{"formula": "α-quartz SiO2", "case": "complex of a nitrogen substitutional on oxygen and a carbon substitutional on oxygen, charge 0, C1 symmetry", "xc": "PBEsol at r²SCAN's lattice", "C–N bond length at the defect [Å]": 1.451}
{"formula": "alpha-Al2O3", "sg": "R-3c", "case": "complex of a nitrogen substitutional on oxygen and a carbon substitutional on aluminum, charge 0, C1 symmetry", "xc": "RPBE at r²SCAN's lattice", "C–N bond length at the defect [Å]": 1.298}
{"formula": "β-Si3N4", "case": "complex of a carbon substitutional on silicon and a carbon substitutional on silicon, charge -4, C1 but nearly Cs symmetry", "xc": "RPBE at r²SCAN's lattice", "remark": "the structure may be metastable in r2SCAN; further local modes may be missing", "minimum C-N bond distance at the defect site [Å]": 1.201, "C-C bond distance at the defect site [Å]": 1.319}